First-principles data

Q: What does vdW-DF2 give for F atom adsorbed on the clean Co(0001) surface (coverage of 1.19 × 10¹⁴ cm⁻²) (remark: the same calculation in r2SCAN+rVV10 missed its lab check)?
A: The adsorption energy (negative if bound) is -4.18 eV and the adsorption energy (against half a free F2 molecule) is -3.27 eV.

Task: estimate the LDA result for wurtzite AlN with 8.33% Ca and 8.33% Zr on the cation sublattice ((0001) monodomain film, in-plane biaxial strain 0%, a single quasi-random Al40Ca4Zr4N48 configuration) (remark: not checked against measurements).
Answer: elastic constant C11 321 GPa, elastic constant C12 143 GPa, elastic constant C13 123 GPa, elastic constant C33 274 GPa and elastic constant C44 95 GPa

Task: estimate the r2SCAN+rVV10 result for the reaction HfCl4 → HfCl3* + Cl* at a full inhibitor layer of acetylacetone (enol) (bound by Hacac → C5H7O2* + ½ H2; 2.5 per nm²), less one molecule per cell, on Ru (0001), bare (1.57 nm² supercell).
Answer: Bader charge of the reacting Hf atom at the transition state 2.25 e and Bader charge of the reacting Cl atom at the transition state -0.56 e

Task: estimate the CCSD(T)//ωB97X-D3(BJ) result for the gas-phase dissociative electron attachment e⁻ + mmp → CH3OCH2C(CH3)2⁻ (as loosely held pieces) + O (parent molecule: 1-methoxy-2-methyl-2-propoxyl radical) (remark: not checked against measurements).
Answer: thermochemical threshold energy at 0 K 2.76 eV